- low-density amorphous structure of InGaZnO4 at 4.75 grams per cubic centimetre, Ga atom (bonded to 4 O at 1.81 to 1.90 Å) (the lower in coupling of 2 such), quenched, defect-free, sample ID 1: r2SCAN (remark: such values missed their lab check; a learned potential made the glass) ⁷¹Ga quadrupole coupling constant (C_Q) -18.6 MHz, η_Q 0.85